Formula & System & Method & Remark & Strontium segregation energy relative to the mid-slab position, negative values favorable [eV per Sr] \\
\hline
a free-standing (-111) film of 6 cation layers cut from monoclinic (P21/c) ZrO2 & with 2 H2O taken up on each face, doped with 1 Sr for Zr and 1 O vacancy per 44 Å² cell, dopants in the outermost cation layer & LDA on r²SCAN+rVV10 geometries & the same calculation in r2SCAN+rVV10 missed its lab check; includes a lasting rearrangement of the host & -2.054 \\